We ran ωB97M-V//r²SCAN+rVV10 on the etch step (*Ge)2(*SiH)GeH + Cl2(g) → (*Ge)(*SiH)GeHCl + *GeCl (Cl2 breaking the Ge-Ge back bond) on Si$_{0.5}$Ge$_{0.5}$(100)-(2×1), with one H on each dimer atom (in-plane supercell area: 1.22 nm2) (remark: not checked against measurements; one random arrangement of the alloy) and found that its reaction energy (from the separated reactants to the product) is -1.83 eV.